Simulation summary

Within r2SCAN on r2SCAN+rVV10 geometries, intact adsorbed InEt3 on a-InGaZnO₄ with OH coverage of 6.9 nm⁻² (adsorbate coverage of 0.86 per nm²) (remark: one small patch, and a learned potential made the glass; the surface is metastable, as it has a lower form) is found to have an E_vac(with adsorbate) − E_vac(without adsorbate) of 0.21 eV.